Simulation summary

1. HfO2 [Pca21], Au on Hf's site: DD-RSH-CAM zero-phonon line energy E_ZPL for capture of an electron by the defect with charge -1 3.66 eV, reorganisation energy λ for electron capture by a centre of charge -1 1.53 eV, average phonon energy for electron capture in charge state -1 76 meV, lower-bound Huang-Rhys factor for capture of an electron by the defect with charge -1 20.2, classical activation energy for non-radiative electron capture by a centre of charge -1 0.74 eV, emission peak energy for radiative electron capture in charge state -1 2.13 eV
2. BN [F-43m], shear displacement of 1/2[1-10] across the (111) slip plane, in the shuffle set: PBEsol on r²SCAN geometries (remark: not checked against measurements) unstable stacking fault energy γ_usf with in-plane relaxation also allowed 6608 mJ/m²
3. Nb [Im-3m], freestanding (110) thin film (t = 1.17 nm), 5 atomic layers, 300 K, current along [1-1-1]: RPBE on rescaled r²SCAN geometries (remark: not checked against measurements) width-normalized ballistic conductance at ΔE_F = -0.2 eV 23.1 G₀/nm, width-normalized ballistic conductance at ΔE_F = -0.1 eV 21.9 G₀/nm, width-normalized ballistic conductance at ΔE_F = +0.1 eV 19.3 G₀/nm, width-normalized ballistic conductance at ΔE_F = +0.2 eV 18.4 G₀/nm
4. OH-terminated α-cristobalite SiO2(101), 4.9 single SiOH/nm², reaction O-H* + Cu(dmap)2 → O-Cu(dmap)* + Hdmap (first ligand exchange; dmap = 1-dimethylamino-2-propoxo), 1.63 nm² cell: rev-vdW-DF2//r²SCAN+rVV10 (remark: r2SCAN+rVV10 missed its lab check on barriers) activation barrier relative to the adsorbed state 0.12 eV, saddle-point energy relative to the separated reactants -1.64 eV, reverse reaction barrier relative to the adsorbed product state -0.01 eV, ΔE‡_overall, largest rise from any state to a subsequent one, desorption step included 1.53 eV
5. Al2O3 on As-terminated In0.5Ga0.5As(001), O atom (bonded to 3 Al at 1.77 to 1.90 Å; 1.6 Å into the amorphous Al2O3 from the interface) in a stack: HSE06 ΔSCF (remark: atoms' shifts narrowly missed their lab check; one small model of the interface; the alloy is an ordered stand-in) oxygen 1s binding energy minus its average over the interior of the amorphous Al2O3 layer -0.54 eV
6. BH2OC(CH3)(CHC(CH3)(O))* → BH2* + acac* on Mo(110), acac: acetylacetonate: harmonic transition-state theory on optB88-vdW//rev-vdW-DF2 (remark: the same calculation in rev-vdW-DF2 missed its lab check on barriers) log10(k_1/s⁻¹), forward step, T = 200 °C 8.8, log10(k_1/s⁻¹), forward step, T = 300 °C 9.7, log10(k_1/s⁻¹), forward step, T = 400 °C 10.3, log10 k_b (s⁻¹ per site, unit coverages) at 300 °C 3.9, log10 of the reactive sticking coefficient at 300 °C 0.0
7. non-crystalline InGaZnO4 formed by cooling at 3 kelvin per picosecond, Ga atom (neighbours O at 1.84, 1.86, 1.86 and 1.88 Å; nearest metal Zn at 2.96 Å; 2.57 Å from the defect) at interstitial H (charge 0; as H on metal; nearest metals Zn at 1.7 Å, In at 2.4 Å, Ga at 2.5 Å, Ga at 2.6 Å and In at 3.0 Å): LAK on r²SCAN geometries (remark: a learned potential made the glass; this form is never the stable one in HSE06) s-channel spin population in the atom's projector augmented-wave sphere -0.002 electrons, atomic p spin population (PAW sphere) -0.003 electrons, spin-up minus spin-down d occupation in the atom's PAW sphere 0.000 electrons
8. an isolated pair of neutral Ru and Pd atoms, lowest electronic state found, classical scattering by the repulsive part of the potential, by centre-of-mass energy: scalar-relativistic ωB97M-V (remark: not checked against measurements) transport cross section at 100 eV 4.64 Å², transport cross section at 300 eV 3.06 Å², transport cross section at 1000 eV 1.81 Å², transport cross section at 3000 eV 0.993 Å²
9. cubic Y2O3, oxygen divacancy, in its lowest form at each charge: DD-r²SCAN (remark: a doubtful electronic state; not checked against measurements) (1+/0) level relative to the valence band maximum 5.38 eV, ∂(ε(+1/0) − E_VBM)/∂P 4 meV/GPa, shift per unit pressure of the (+1/0) trap depth measured from the conduction band edge, E_C − E_T 26 meV/GPa
10. CH3C(CH)CH* dissociation to CH3C(C)CH* + H* over ε-TaN(10-11) with N termination: optB88-vdW//rev-vdW-DF2 (remark: the same calculation in rev-vdW-DF2 missed its lab check; the barrier may be far too high, as the path may not begin at the reactant's lowest pose) E_a from the adsorbed reactant 1.01 eV
11. 4H-SiC [P6_3mc], tantalum dopant on a silicon site, 4H polytype, charge +1, on the Si site with 4 C at 1.88 to 1.89 Å, atom: C with 4 Si at 1.90 to 1.92 Å, 3.1 Å from the defect: r2SCAN meta-GGA QTAIM atomic charge of C in the ground state -2.72 e, C Bader charge variation ΔQ with respect to the perfect lattice 0.01 e
12. conversion of adsorbed IrH(PF3)4 and adsorbed hydrogen into adsorbed Ir(PF3)4 and adsorbed H2 on Al/Ir-terminated IrAl(110): harmonic transition-state theory on rev-vdW-DF2 (remark: this method missed its lab check on barriers; only an estimate, as no saddle converged) base-10 logarithm of the per-site forward rate constant in s⁻¹ at 200 °C and unit coverages -11.0, base-10 logarithm of the per-site forward rate constant in s⁻¹ at 300 °C and unit coverages -7.1, base-10 logarithm of the per-site forward rate constant in s⁻¹ at 400 °C and unit coverages -4.4, log10 k_b (s⁻¹ per site, unit coverages) at 300 °C -8.8
13. adsorbed Al(C2H5) on Al-terminated Al3Ti(110): rev-vdW-DF2 shortest Al-Ti distance (adsorbate Al, surface Ti) 2.57 Å, minimum Al-Al bond length between adsorbate and surface 2.91 Å, aluminum–carbon bond length in the adsorbate 1.98 Å, carbon–hydrogen bond length in the adsorbate 1.10 Å, length of the C–C bond in the adsorbed state 1.54 Å
14. the aqueous equilibrium [Sb(OH)4]⁻ + H3PO4 ⇌ [Sb(HPO4)(OH)2(H2O)]⁻ + H2O, ligand, in any protonation state: phosphate: PBE0-D3(BJ)/SMD//B3LYP-D4 with no outer waters (remark: not checked against measurements, and ωB97M-V/SMD's mean absolute error on binding constants is 8.1 log units) common logarithm of the reaction equilibrium constant at 25 °C 15.0
15. the reaction CH3CH2OH* → CH3CHOH* + H* on Rh(111): harmonic transition-state theory on RPBE//rev-vdW-DF2 log10(k_1/s⁻¹), forward step, T = 200 °C 6.8, log10(k_1/s⁻¹), forward step, T = 300 °C 7.9, log10(k_1/s⁻¹), forward step, T = 400 °C 8.7, log10 k_b (s⁻¹ per site, unit coverages) at 300 °C 8.7, log10 of the reactive sticking coefficient at 300 °C -9.2
16. ordered Hf0.5Zr0.5O2 [Pc], magnesium dopant on a hafnium site, net spin 1 μB at charge +1 and 0 μB at charge 0, in a metastable form at charge 0: r2SCAN meta-GGA (remark: the same atoms are lower as another defect; this method missed its lab check) (1+/0) level relative to the valence band maximum 0.13 eV, (1+/0) level's depth below the conduction band minimum 4.33 eV
17. Ta2Si [I4/mcm]: r²SCAN + defect scattering theory (remark: not checked against measurements; this defect holds the excess only below a site fraction of about 5e-21 at 400 °C; spin-orbit coupling would change it) off-stoichiometry residual resistivity coefficient per at.% Si excess, for Si-rich material with V_Ta vacancies at low defect concentration 175 μΩ-cm
18. gas-phase dissociation ZrCpCl2⁻ → ZrCpCl⁻ + Cl: ωB97M-V//ωB97X-D3(BJ) (remark: not checked against measurements; a ground state's spin is unsure) ΔE_diss(0 K) 5.42 eV
19. clean NiSi(010) surface (indexed in Pnma with b as the shortest axis), Cl atom (bonded to Si of the surface) of adsorbed atomic Cl, coverage 0.89 per nm²: r²SCAN+rVV10 (remark: the thin slab distorts; the surface is metastable, as it has a lower form) r(Cl_ads–Si_surf) 2.09 Å, Δz above the uppermost heavy atom of the adsorbate-free surface 2.1 Å
20. F atom adsorbed on the Si-terminated Mo5Si3(110) surface: detailed balance with unit sticking on RPBE//rev-vdW-DF2 (remark: the same calculation in rev-vdW-DF2 missed its lab check on binding energies) log10 of the rate constant for desorption in s⁻¹ at 200 °C -34.1, log10 of the rate constant for desorption in s⁻¹ at 300 °C -25.6, log10 of the rate constant for desorption in s⁻¹ at 400 °C -19.7
21. rutile cell of 8 TiO2 formula units in which 1 Zn and 2 Ta occupy Ti sites, lowest arrangement found, stress-free, space group Immm, the ideal rutile cell's axes a ≤ b, single domain at 0 K and fixed strain: DFT-LDA (remark: the same calculation in r2SCAN+rVV10 missed its lab check; functionals disagree on whether it's polar; undoped rutile TiO2 comes out much too soft) average total (electronic + ionic) dielectric constant 272, a-axis static dielectric constant 347, b-axis static k value 347, c-axis static κ 122
22. gaseous bromine trifluoride (BrF3), Br atom (bonded to 3 F), isolated molecule: r²SCAN on r²SCAN+rVV10 geometries Q_Bader of Br (ground state) 1.53 e, Q_Bader of Br (final state, incl. core-hole charge) 1.75 e
23. D022 Al3Nb [I4/mmm], r2SCAN structure: LAK v_F (Fermi-surface average) 4.01 ×10⁵ m/s
24. clean Ru(0001), surface Ru atom (bonded to H and 9 Ru, and to Si of the adsorbate; 0.1 Å above the adsorbate-free surface's top heavy atom; one of 2 alike) beside reacted SiH2I2 (split into Si (on Ru), 2 × H (on Ru) and 2 × I (on Ru)), coverage 0.99 per nm²: r²SCAN+rVV10 (remark: other products may be lower) d_Ru-H 1.85 Å, shortest Ru-Ru bond distance 2.60 Å, largest bond length d(Ru–Ru) 2.88 Å, Ru(surface)-Si(adsorbate) bond distance 2.31 Å
25. interfacial Si dangling bond (O₂Si back-bonds) at the Si(110)/SiO2 interface, 1.4 Å into the amorphous SiO2 from interface 1, total charge 0, reaction: Si• + H2 → Si-H + H: LC-ωPBE (remark: one path at one site in one model; the released atom ends up bonded, not free; the same calculation in HSE06 missed its lab check) ΔE‡ (forward) 0.78 eV, reverse reaction barrier 0.65 eV, E_FS − E_IS 0.13 eV
26. Cr on W's site beside an adatom of H in free-standing monolayer 2H-WSe2: r²SCAN+rVV10 (remark: the same atoms are lower as another defect; not checked against measurements) E_bind (> 0 is attractive) for neutral defects 1.00 eV
27. otherwise H-terminated Si0.75Ge0.25(001)-(2×1), reaction Cl* + H* → HCl(g) (recombinative desorption) at neighbouring atoms of two dimers in one row (Si-Cl and Si-H), 2.41 nm² cell: r²SCAN+rVV10 (remark: one random arrangement of the alloy) change in zero-point energy on reaction to the separated products -0.08 eV
28. fluorinated anatase TiO2(001), with 4.7 terminal F per nm², etch step *TiF + *O + HF(g) + H2O(g) → *TiF-F + *O-H + H2O(g) (HF splitting its H-F bond over TiF and O, with H2O as the proton's relay), 1.28 nm² cell: r²SCAN+rVV10 (remark: not checked against measurements; a barrierless path may exist; a higher saddle may lie on the way; the saddle covers only a later part of the step) activation energy referenced to the starting configuration of the path 0.03 eV, transition-state energy vs. reactants at infinite separation -1.44 eV, max_(i<j) (E_j − E_i) along the reaction path, including desorption 0.76 eV
29. W2C [P-31m], H migration by the interstitial mechanism, no tunneling, in the fastest direction, within the (001) plane, under 1 bar of H2, as if the solution stayed dilute and no compound formed: RPBE + harmonic transition-state theory on rescaled r²SCAN geometries and vibrations (remark: not checked against measurements; reaching this path from the most stable site may cost more) log10 P (permeability in atoms/m/s, T = 100 °C) 3.7, log10 P (permeability in atoms/m/s, T = 400 °C) 10.4, log10 P (permeability in atoms/m/s, T = 800 °C) 13.6
30. a-Si:H with 10 at.% H (H12Si108 model), one Ne atom, at one cell's lowest site, centred 2.9 Å from the nearest atom of the undisturbed glass, closest contact Ne to Si 2.96 Å: rev-vdW-DF2 on r²SCAN+rVV10 geometries (remark: not checked against measurements; a learned potential made the glass) gas insertion energy E_ins (w.r.t. the free gas, negative for binding) 0.16 eV
31. P-4m2 phase of Si3Ge in which tellurium substitutes for 12.5% of the germanium atoms (1.5×10²¹ dopants per cm³), ordered alloy, periodic array of neutral dopants, at the undoped r2SCAN lattice, no spin-orbit coupling: r2SCAN meta-GGA (remark: the same calculation in HSE06 missed its lab check) electron optical mass parallel to c for the rigid-band host at equal carrier concentration 0.508 m_0, m_opt,⊥c (undoped host, RBA, matched electron concentration) 0.429 m_0
32. Ge–Si bond oxidation in GeH(SiH3)(OH)-SiH3 (SiGe cluster model) by aqueous H2O2, 3 further explicit waters, etchant at 1 mol/L, multistep oxidation: ωB97M-V/SMD//B3LYP-D4 (remark: this method missed its lab check) Gibbs free energy change from the separated reactants to the product complex at 25 °C -430.2 kJ mol⁻¹